Computed values

## ZrRh7 (Fm-3m)
r2SCAN results
Zr-4d N(EF) per eV per Zr atom: 0.28
Rh-4d N(EF) per eV per Rh atom: 0.87

## CaAg2In3 (Immm)
r2SCAN results
Ca-3d N(EF) per eV per Ca atom: 0.41
Ag-4d N(EF) per eV per Ag atom: 0.049
In-5s N(EF) per eV per In atom: 0.065
In-5p N(EF) per eV per In atom: 0.45

## AgRhF6 (P-1)
r2SCAN shifted to the HSE06 gap results
RI at 589 nm (14° from the c axis): 1.45
refractive index at 589 nm for light polarized at 13° to a: 2.38
index of refraction at 589 nm for light polarized almost perpendicular to the ac-plane: 2.17

## CsCaUBr6 (P-31c)
r2SCAN+U shifted to the HSE06 gap results
real part of the refractive index at 589 nm with the electric field perpendicular to c: 1.72
RI at 589 nm (along c): 1.70

## AgZnIn2 (Amm2)
r2SCAN results
electron occupation of the 5p subshell per indium atom: 2.2
DOS-weighted average of E − EF over occupied In 5p states: -3.40 eV

## FeNi2Pt (P4/mmm)
r2SCAN results
R(450 nm): 69 %
R(550 nm): 67 %
R(633 nm): 67 %
R(650 nm): 67 %

## KTlUO4 (I4mm)
r2SCAN shifted to the HSE06 gap results
real part of the refractive index at 589 nm with the electric field perpendicular to c: 2.07
RI at 589 nm (along c): 2.10

## Sr2AlGe (Amm2)
r2SCAN results
electric field gradient Vzz at Al: -0.92 ×10²¹ V/m²
ηQ(Al): 0.22
Al NQCC (absolute value): 3.25 MHz
max. NQR freq. (Al): 0.966 MHz
electric field gradient Vzz at Ge: -2.15 ×10²¹ V/m²
ηQ(Ge): 0.87